reaction CHNH* → CH* + NH* on the Al/Ni termination of NiAl(110) precovered by Al(CH₃) at 5.3 per nm², 0.94 nm² surface supercell by RPBE//rev-vdW-DF2 (remark: not checked against measurements; an adsorbed state may be short-lived) -> energy of reaction with all species adsorbed separately 0.03 eV
HfS₂ (P-3m1) with 11.1% Re substitution for Hf (1.7×10²¹ cm⁻³), layered crystal in bulk form, neutral dopant superlattice, r2SCAN+rVV10 cell parameters of the undoped host, SOC excluded by LAK on r2SCAN+rVV10 geometries (remark: not checked against measurements) -> mean position of the majority-spin Re d level within the valence band, referenced to E_v -0.24 eV, bottom of the majority-spin Re d level in the valence band (above the valence band edge) -0.54 eV, E_top of the majority-spin Re d valence-band level, E − E_VBM 0.01 eV, fractional occupation of the majority-channel Re d level in the valence band 100 %, share on Re of the majority-spin Re d level in the valence band 40 %
amorphous mixed oxide of indium, gallium and zinc in the atomic proportions 4:1:1, O atom (of a hydroxyl; neighbours Ga at 1.91 Å (which has 4 O), In at 2.28 Å (5 O), In at 2.61 Å (6 O); H at 0.970 Å; 0.97 Å from the defect) at interstitial H (charge -1; as a hydroxyl; nearest metals Ga at 2.4 Å, In at 2.7 Å, In at 2.7 Å, In at 2.9 Å and In at 3.1 Å) by r2SCAN ΔSCF (remark: a learned potential made the glass; metals trap two of the electrons, and in HSE06 such forms are almost never as stable as charge +1; includes a lasting rearrangement of the glass; without the cell's charged background, about 0.2 eV higher per unit of positive charge) -> ΔBE(O 1s) relative to the O mean in the defect-free film 2.72 eV
interstitial O near the Ge(001)/HfO₂ interface, 1.1 Å into the Ge from interface 1, the upper (001) face of Ge against HfO2, bonded to 2 Ge at charge +2, bonded to 1 Ge + 1 Hf at charge -2 by TASK (remark: one site in one model; includes a wider rearrangement of the stack; its rebonding leaves an atom further out short of a bond; not converged with the cell's size; its depth differs with its charge; the same calculation in HSE06 missed its lab check) -> disproportionation energy U_eff for 2 D^q → D^(q+1) + D^(q−1), q = 0 2.28 eV, disproportionation energy U_eff for 2 D^q → D^(q+1) + D^(q−1), q = -1 -1.43 eV
dissociation of adsorbed AlF₃ into adsorbed AlF₂ and F on Rh(100) by optB88-vdW//rev-vdW-DF2 (remark: the same calculation in rev-vdW-DF2 missed its lab check) -> activation barrier relative to the adsorbed reactant 0.92 eV, transition-state energy referenced to the vapor-phase reactant -0.48 eV
Ga₃AlP₄ [P-43m], As-for-Al substitution (AsAl), ordered alloy by DD-RSH-CAM -> max. stable charge state q 2 e
silanol-terminated SiO₂(101) in the α-cristobalite structure, α_OH = 4.9 OH/nm² (single silanols only), reaction O-Fe(iPr-amd)* + H2S → O-Fe(SH)* + HiPr-amd (co-reactant's ligand exchange; following O-H* + Fe(iPr-amd)2 → O-Fe(iPr-amd)* + HiPr-amd; the grafted Fe is bonded to one O and one OH of the surface; iPr-amd = N,N'-diisopropylacetamidinato), surface cell area 1.63 nm² by r2SCAN+rVV10 -> transition-state Bader charge of the reacting Fe atom 1.35 e, transition-state Bader charge of the reacting S atom -0.22 e, transition-state Bader charge of the reacting H atom 0.22 e
zinc-blende AlAs [F-43m], interstitial C, in the lowest form on its migration path by HSE06 (remark: a rival form or path lies close; not checked against measurements) -> P_min (q = -2, E_F at VBM), lowest principal value of the elastic dipole tensor P_ij (P > 0 for expansion) -7.0 eV, P_2 (principal elastic dipole components ordered P_1 ≤ P_2 ≤ P_3, positive = expansive), q = -2, E_F = E_VBM -3.6 eV, maximum eigenvalue of the elastic dipole tensor P_ij for q = -2 and E_F = E_VBM (positive = expansive) 14.5 eV
crystalline Si₃Ge (P-4m2) with 3.8×10²⁰ cm⁻³ of Sb impurities at 1.04% Si-site occupancy, ordered (non-random) alloy, ordered array of neutral dopants, site adjacent to 2 Si and 2 Ge atoms, undoped-host r2SCAN cell, site point group C2v, SOC off by HSE06 on r2SCAN geometries (remark: not checked against measurements; another form is close in energy, and other methods may prefer it) -> height of the conduction valley at 0.33 of the Γ-to-Z distance above the conduction band minimum in the pristine host 0.180 eV, doping-induced change in the energy of the electron valley at 0.33 along the Γ→Z line above the conduction band edge 0.002 eV
gas-phase dissociation NbO(OH)(OiPr)2 → NbO(OiPr)2 + OH by PBE0-D3(BJ)//ωB97X-D3(BJ) (remark: not checked against measurements) -> bond cleavage energy at 0 K 5.01 eV
cobalt disilicide [Fm-3m], He hopping between interstitial positions, He kicks out Co and takes its lattice site en route by RPBE + harmonic transition-state theory on rescaled r2SCAN geometries and vibrations (remark: not checked against measurements; one saddle of the network is mostly a move of host atoms, with an assumed prefactor) -> log10 diffusivity (m²/s, T = 100 °C) -35.5, log10 diffusivity (m²/s, T = 400 °C) -22.2, log10 diffusivity (m²/s, T = 800 °C) -16.0, activation energy for diffusion from the Arrhenius slope at 400 °C 2.22 eV, base-10 logarithm of the Arrhenius prefactor for diffusion in m²/s at 400 °C -5.5
a single Sn adatom on Pd(100) by RPBE (remark: the same calculation in r2SCAN+rVV10 missed its lab check on barriers; the program warned about an electronic state; the slab's magnetism may be an artefact) -> exchange diffusion barrier with a surface atom 0.713 eV
surface step Si₂H₆* → SiH₃SiH₂* + H* on the Ni termination of δ-Ni₂Si(100) (cell axes b < a < c) covered beforehand with 2.9 PF₃ per nm², 1.05 nm² surface supercell by harmonic transition-state theory on RPBE//rev-vdW-DF2 (remark: the layer rearranges into a higher form than its reference, and a lower one may exist) -> log10 of the reverse rate coefficient in s⁻¹ per surface site at 300 °C, for unit coverages of the reacting species 11.6, log10 of the unblocked reaction probability per gas-surface encounter at 300 °C (no blocking by the layer) 0.0
Al(Me-amd)(CH3) adsorbed on Al/Cu-terminated θ-CuAl2(101), Me-amd: N,N'-dimethylacetamidinate by RPBE//rev-vdW-DF2 (remark: the same calculation in rev-vdW-DF2 missed its lab check) -> formation energy w.r.t. Al(s) + CH₄(g) + NH₃(g) + H₂(g) 4.91 eV
Ta-segregated Ru(0001)/TaN(0001) coincidence interface, with TaN in the WC prototype and N-terminated, A = 1.01 nm² per solute, coincidence lattice of 16:13 surface meshes, azimuthal rotation 13.9°, TaN strained by 2.2% and 2.2% by PBEsol (remark: not checked against measurements; an idealized interface, with no sites tried inside the TaN) -> E_seg at the most favorable segregation site, relative to a substitutional site in bulk Ru (negative if bound) -1.84 eV
amorphous Si₂N₂O surface with 1.7 NH₂/nm², 3.4 OH/nm² and 3.4 NH/nm², etch step (*NH)(*O)SiF2 + HF(g) + HF(g) → (*NH)SiF3 + *OH + HF(g) (HF breaking the Si-O back bond, with a second HF as the proton's relay; once the site has reacted with 1 HF), the Si whose 1.62 Å bond is severed, initially bonded to F (1.58, 1.60 Å), O (1.62 Å) and N (1.68 Å), simulation cell of 1.18 nm² by rev-vdW-DF2//r2SCAN+rVV10 (remark: r2SCAN+rVV10 missed its lab check on barriers; a higher saddle may lie on the way; a proton is already shared or passed in the adsorbed state; its edge-sharing tetrahedra may be unusually reactive; one patch of a glass that a learned potential made; one site of one small amorphous model; the saddle covers only a later part of the step; the surface is metastable, as it has a lower form) -> activation barrier relative to the adsorbed reactants 1.80 eV
gaseous ZrOI2, name: diiodooxozirconium by binary-encounter-Bethe (BEB) theory on G0W0 levels//ωB97X-D3(BJ) (remark: not checked against measurements) -> electron-impact total ionization cross section (TICS) at 12 eV 1.51 Å², electron-impact total ionization cross section (TICS) at 15 eV 4.77 Å², electron-impact total ionization cross section (TICS) at 20 eV 8.95 Å², electron-impact total ionization cross section (TICS) at 30 eV 13.7 Å², electron-impact total ionization cross section (TICS) at 50 eV 16.6 Å², electron-impact total ionization cross section (TICS) at 70 eV 16.6 Å²
reaction Co(tmeda)Cl2* → CoCl2* + tmeda* on Co/Si-terminated CoSi(100) precovered with 6.4 Cl per nm², 1.56 nm² cell, tmeda: tetramethylethylenediamine by harmonic transition-state theory on optB88-vdW//rev-vdW-DF2 (remark: the same calculation in rev-vdW-DF2 missed its lab check on clean surfaces' barriers; the barrier may be far too high, as the path may not begin at the reactant's lowest pose; any barrier to entering the layer is left out; only an estimate, as no saddle converged; may be too fast, as any rise to the separated fragments isn't counted) -> log10 of the unblocked reaction probability per gas-surface encounter at 300 °C (no blocking by the layer) -2.2
amorphous-phase Ga₂O₃, O atom (neighbours Ga at 1.85 Å (which has 4 O), Ga at 1.87 Å (4 O), Ga at 1.95 Å (5 O); 3.12 Å from the defect) at an O vacancy (charge 0; the missing O was bonded to 3 Ga; nearest metals Ga at 1.6 Å, Ga at 1.7 Å, Ga at 1.8 Å, Ga at 3.2 Å and Ga at 3.4 Å), 1 eV smearing, energy calibration from the experimental ZnO peak position by LAK with a full core hole on r2SCAN geometries (remark: such values missed their lab check; a learned potential made the glass) -> O K-edge absorption threshold (taken at a cross-section of 0.25 Mb) 532.53 eV, centroid energy of the O K-edge absorption spectrum between 528 and 548 eV 539.11 eV, E_peak (O K-edge XAS, peak 1 of 3) 534.5 eV, O K-edge absorption peak energy (2nd of 3 peaks) 540.2 eV, energy of the 3rd of 3 absorption maxima at the oxygen K edge 546.3 eV
pristine rutile GeO₂(110) after adsorption of 5.6 HF/nm², surface unit cell of 1.07 nm² by r2SCAN+rVV10 (remark: from a provisional projection; sensitive to the slab's thickness) -> mean F-Ge ICOHP for added F bonded to 1 Ge -6.55 eV, ICOBI bond index of the F–Ge bonds, averaged over added F with Ge coordination number 1 0.54
zinc and silicon co-doped zinc blende Al₀.₇₅Sc₀.₂₅N, 4.17 at.% Zn and 4.17 at.% Si on the cation sublattice, no applied stress, one SQS realization with cell contents Al₃₂Sc₁₂Si₂Zn₂N₄₈ by r2SCAN+rVV10 -> effective coordination number of silicon 4.0, mean bond length at Si sites 1.788 Å, effective coordination number of nitrogen 3.8, mean bond length at N sites 1.928 Å
zinc-blende gallium(III) arsenide, pair made of a Cu-for-Ga substitution and a Si-for-Ga substitution (CuGa–SiGa), charge -1, Cs symmetry, local vibrational mode: the highest of 3 by r²SCAN -> Δω_harm (²⁸Si→³⁰Si at defect Si) -10.5 cm⁻¹
the gas-phase ion-pair formation e⁻ + YCl3(py) → YCl3⁻ + pyridine⁺ + e⁻, py: pyridine by r2SCAN-D4//ωB97X-D3(BJ) (remark: not checked against measurements) -> minimum energy thermochemically required for the reaction at 0 K 8.85 eV
alpha-gallium(III) nitride, pair made of a Cd-for-Ga substitution and a Mn-for-Ga substitution (CdGa–MnGa), charge -1, spin 2, about Cs symmetry, nucleus: Ga with 4 N at 1.94 to 1.95 Å, 3.2 Å from the atom with the most spin, mean of 2 alike by DD-PBE0 on HSE06 geometries -> ⁶⁹Ga quadrupole coupling constant -4.33 MHz, Voronoi spin population of the atom 0.009 electrons